| compound | system | functional | remark | apparent activation barrier, referenced to the gas-phase reactant [eV] |
|---|---|---|---|---|
| reaction MoH2Cp2* → MoH2(cyclo[CCHCHCHCH])(Cp)* + H* on Mo(110) precovered with 4.6 NH per nm² | 1.75 nm² surface supercell | RPBE//rev-vdW-DF2 | the barrier may be too high, as the path starts above the reactants' lowest state | -0.32 |
| H₂O₂* → OOH* + H* on Rh(111) with 2.5 Me-amd per nm² | 1.57 nm² cell, Me-amd: N,N'-dimethylacetamidinate | rev-vdW-DF2 | this method missed its lab check on clean surfaces' barriers; any barrier to entering the layer is left out; a reactant or product has no intact minimum | -0.36 |
| scission of SiH₃N(CH₃)₂* into N(CH₃)₂* and SiH₃* on Si-terminated MoSi₂ (112) in its tetragonal form, precovered with 1.8 C₆H₆ per nm² | 1.65 nm² surface supercell | r2SCAN+rVV10//rev-vdW-DF2 | the same calculation in rev-vdW-DF2 missed its lab check on clean surfaces' barriers; the barrier may be too high, as the path starts above the reactants' lowest state; the surface itself rearranges; any barrier to entering the layer is left out | 0.28 |
| reaction (CH₃)₂NNH₂* → N(CH₃)₂* + NH₂* on Ru(0001) precovered with 1.3 PhEt per nm² | 1.59 nm² cell, PhEt: ethylbenzene | RPBE//rev-vdW-DF2 | any barrier to entering the layer is left out | 0.46 |
| the reaction HCOOH* → COOH* + H* on Ir(111) precovered with 3.9 CO per nm² | 1.03 nm² cell | rev-vdW-DF2 | this method missed its lab check on clean surfaces' barriers; any barrier to entering the layer is left out | 0.10 |
| the reaction Al(CH3CH(CH2)CH3)3* → Al(CH3CH(CH2)CH3)2* + CH3CH(CH2)CH3* on Al/Sc-terminated Al3Sc(111) precovered with 5.4 I per nm² | 2.03 nm² cell | optB88-vdW//rev-vdW-DF2 | the same calculation in rev-vdW-DF2 missed its lab check on clean surfaces' barriers; the saddle has no imaginary mode on a rigid slab; any barrier to entering the layer is left out | -0.09 |
| the reaction TaI5* → TaI4* + I* on Al-terminated Al3Ta(110) precovered with 3.6 CH3CH(CH2)CH3 per nm² | 1.4 nm² cell | optB88-vdW//rev-vdW-DF2 | the same calculation in rev-vdW-DF2 missed its lab check on clean surfaces' barriers; the layer rearranges into a higher form than its reference, and a lower one may exist; any barrier to entering the layer is left out | -0.82 |
| reaction AlH3(N(CH3)3)* → AlH2(N(CH3)3)* + H* on Al/Ni-terminated NiAl(110) precovered with 3.7 (Cp) per nm² | 1.64 nm² surface supercell | RPBE//rev-vdW-DF2 | the layer rearranges into a higher form than its reference, and a lower one may exist | 0.24 |
| reaction AlH3(N(CH3)3)* → AlH2(N(CH3)3)* + H* on Al-terminated θ-CuAl2(001) precovered with 6.2 I per nm² | 1.46 nm² surface supercell | rev-vdW-DF2 | this method missed its lab check on clean surfaces' barriers; any barrier to entering the layer is left out | -0.45 |
| reaction Si2H6* → SiH3SiH2* + H* on Si-terminated MnP-type RhSi(011) (axes b < a < c) precovered with 4.4 PF3 per nm² | 1.58 nm² surface supercell | r2SCAN+rVV10//rev-vdW-DF2 | the same calculation in rev-vdW-DF2 missed its lab check on clean surfaces' barriers; any barrier to entering the layer is left out; the top lies below the separated reactants or products | -0.39 |
| reaction Ti(CH3)2Cp2* → Ti(CH3)Cp2* + CH3* on Si-terminated C54-TiSi2(111) precovered with 17.6 Ti per nm² | 1.82 nm² surface supercell | optB88-vdW//rev-vdW-DF2 | the same calculation in rev-vdW-DF2 missed its lab check on clean surfaces' barriers; the program warned about an electronic state; a lower path, on which other bonds change too, may exist; only an estimate, as no saddle converged | -2.36 |